Compound	System	Functional	Mean displacement of the anion sublattice relative to the cation sublattice [Å]	Mean effective charge of an anion over its switching displacement [e]
polar orthorhombic (Pca21) HfO2 with Sr on 3.12% of the cation sites and compensating vacancies on 1.56% of the O sites	(001) film at -2% biaxial strain, one quasi-random Hf31SrO63 cell, uniform polarization reversal with the polar and spacer layers swapping roles	r2SCAN+rVV10	0.567	-2.02
Ce-alloyed polar Pca2₁ Hf₀.₅Zr₀.₅O₂ with Ce on 6.25% of cation sites	biaxially strained (-3%) (111) film, single Hf₁₅Zr₁₅Ce₂O₆₄ SQS, coherent polarization reversal by exchange of the polar and nonpolar spacer layers	r2SCAN+rVV10	0.572	-1.96
polar orthorhombic Hf₀.₅Zr₀.₅O₂ whose cation sites are 3.12% Y and 3.12% Ga, with 1.56% of the O sites vacant to compensate	all stresses relaxed to zero, one SQS model Hf₁₅Zr₁₅YGaO₆₃, homogeneous (not domain-wall) switching with polar and spacer layers swapped	r2SCAN+rVV10	0.522	-1.96
Pb-doped polar orthorhombic HfO₂ (Pca2₁) with Pb on 3.12% of cation sites and charge-compensating vacancies on 1.56% of O sites	all stresses relaxed to zero, one SQS model Hf₃₁PbO₆₃, homogeneous (not domain-wall) switching with polar and spacer layers swapped	r2SCAN+rVV10	0.551	-1.94
o-HfO₂:Zr (Pca2₁, 50% of cations) with the dopants filling successive neighbouring cation planes stacked along [100]	uniform P → −P switching, polar ↔ spacer layer conversion, unstressed Hf₁₆Zr₁₆O₆₄ cell	r2SCAN+rVV10	0.575	-1.96
Al-doped polar orthorhombic Hf₀.₅Zr₀.₅O₂ (Pca2₁) with Al on 6.25% of cation sites and charge-compensating vacancies on 1.56% of O sites	film orientation (001), biaxial strain 0%, one Hf₁₅Zr₁₅Al₂O₆₃ SQS, switching path: uniform, via Pbcm, oxygen through the cation planes	r2SCAN+rVV10	0.758	-2.02
polar orthorhombic (Pca21) ZrO₂ with Y on 6.25% of the cation sites and F on 3.12% of the anion sites	all stresses relaxed to zero, one SQS model Zr₃₀Y₂O₆₂F₂, homogeneous (not domain-wall) switching with polar and spacer layers swapped	r2SCAN+rVV10	0.560	-1.93
Ti-alloyed polar Pca2₁ Hf₀.₅Zr₀.₅O₂ with Ti on 6.25% of cation sites	biaxially strained (-1%) (001) film, single Hf₁₅Zr₁₅Ti₂O₆₄ SQS, coherent polarization reversal by exchange of the polar and nonpolar spacer layers	r2SCAN+rVV10	0.588	-2.00
Y-doped polar orthorhombic ZrO₂ (Pca2₁) with Y on 6.25% of cation sites and charge-compensating vacancies on 1.56% of O sites	(001) layer under equibiaxial strain of -3%, one Zr₃₀Y₂O₆₃ special quasi-random cell, domain-wall-free polarization reversal through the tetragonal phase	r2SCAN+rVV10	0.567	-2.08
polar orthorhombic (Pca21) HfO2 with Y on 12.5% of the cation sites and Nb on 12.5% of the cation sites	stress-free, one quasi-random Hf24Y4Nb4O64 cell, uniform polarization reversal with the polar and spacer layers swapping roles	r2SCAN+rVV10	0.565	-1.96
magnesium- and tantalum-codoped wurtzite AlN, with 25% and 12.5% of cation sites occupied, respectively	unstressed, one Al₃₀Mg₁₂Ta₆N₄₈ SQS, uniform polarity inversion across the flat-layer hexagonal state	r2SCAN+rVV10	1.147	-3.01
polar orthorhombic (Pca21) ZrO2 with Ca on 3.12% of the cation sites and compensating vacancies on 1.56% of the O sites	(111) film at -3% biaxial strain, one quasi-random Zr31CaO63 cell, uniform polarization reversal with oxygen crossing the cation planes, through Pbcm	r2SCAN+rVV10	0.669	-1.99
beryllium-doped wurtzite ZnO (50% of cation sites)	unstressed, one Zn₂₄Be₂₄O₄₈ SQS, uniform polarity inversion across the flat-layer hexagonal state	r2SCAN+rVV10	1.154	-1.98
Ce-alloyed polar Pca2₁ HfO₂ with Ce on 6.25% of cation sites	film orientation (001), biaxial strain +2%, one Hf₃₀Ce₂O₆₄ SQS, switching path: uniform, via Pbcm, oxygen through the cation planes	r2SCAN+rVV10	0.736	-2.11
Ti-alloyed polar Pca2₁ ZrO₂ with Ti on 3.12% of cation sites	fully relaxed, one Zr₃₁TiO₆₄ SQS, uniform shift-across (SA) switching path through Pbcm, O passing through the cation planes	r2SCAN+rVV10	0.700	-2.02
polar orthorhombic (Pca21) ZrO2 with Ba on 3.12% of the cation sites and compensating vacancies on 1.56% of the O sites	(111) film at +1% biaxial strain, one quasi-random Zr31BaO63 cell, uniform polarization reversal with oxygen crossing the cation planes, through Pbcm	r2SCAN+rVV10	0.704	-2.03